Compound; System; Method; Remark; Dissociation energy D_0 [eV]
formation of the Cl⁺ fragment ion from gaseous AlCl2(NC4H8)⁺ by neutral loss of AlCl(NC4H8); ligand: pyrrolidino; ωB97M-V//ωB97X-D3(BJ); not checked against measurements; 10.11
the gas-phase dissociation ZrF4(PH3)⁻ → ZrF3(PH3)⁻ + F; -; ωB97M-V//ωB97X-D3(BJ); "not checked against measurements; a ground state's spin is unsure"; 6.41
unimolecular decomposition of the free GeCl3Br cation to Cl + GeCl2Br⁺; -; ωB97M-V//ωB97X-D3(BJ); not checked against measurements; 1.26
the gas-phase dissociation CHF2O⁺ (rearranged) → CHF2 + O⁺; parent molecule: difluoromethoxy radical; ωB97M-V//ωB97X-D3(BJ); "not checked against measurements; unsure, as CCSD(T) disagrees"; 10.81
the gas-phase dissociation Ti(C5Me5)(OMe)3⁺ → Ti(OMe)3 + C5Me5⁺; -; ωB97M-V//ωB97X-D3(BJ); not checked against measurements; 2.63
the gas-phase dissociation HfCl2(NH2)2⁻ → HfCl(NH2)2⁻ + Cl; -; ωB97M-V//ωB97X-D3(BJ); not checked against measurements; 5.06
the gas-phase dissociation Rh(acac)(C2H4)⁺ → Rh(C2H4)⁺ + acac; acac: acetylacetonato; ωB97M-V//ωB97X-D3(BJ); not checked against measurements; 3.38
anion dissociation (YCl3⁻ → YCl2 + Cl⁻, gas phase); -; ωB97M-V//ωB97X-D3(BJ); not checked against measurements; 3.21
the gas-phase dissociation CaH2⁺ (rearranged) → CaH + H⁺; -; ωB97M-V//ωB97X-D3(BJ); not checked against measurements; 10.03
gas-phase dissociation MoCl3(PMe3)2⁺ → MoCl3(PMe3)⁺ + PMe3; -; ωB97M-V//ωB97X-D3(BJ); not checked against measurements; 2.05
bond cleavage in gaseous SF4⁻ yielding SF3⁻ and a neutral F atom; -; ωB97M-V//ωB97X-D3(BJ); not checked against measurements; 2.61
the gas-phase dissociation ZrBr4⁺ → ZrBr3 + Br⁺; -; ωB97M-V//ωB97X-D3(BJ); not checked against measurements; 5.40